DFT results

GW (G₀W₀@r²SCAN) predicts that WZ GaAs has a computed VBM–CBM gap of 1.45 eV. In the lab, GaAs (phase not stated) shows a band gap of 1.43 eV (E0 gap). r²SCAN+rVV10 predicts that monoclinic TlUSe2F (space group No. 11) has a μ_U of 1.61 Bohr magnetons.